{"compound": "α-cristobalite SiO2(101) with 4.9 single silanols per nm²", "system": "band of the Si-O stretch of OH bonded to Si (the lower in wavenumber of 2 such; one mode per cell) at the reacting site after the step O-SiMe3* + ZnEt2 → O-ZnEt* + SiMe3Et (earlier: SiMe3(NMe2) binds at O-H and loses NMe2 as HNMe2), 1.6 nm² cell", "method": "rev-vdW-DF2", "remark": "such values missed their lab check in r2SCAN+rVV10; the product may have lower forms", "ω_harm [cm^-1]": 869}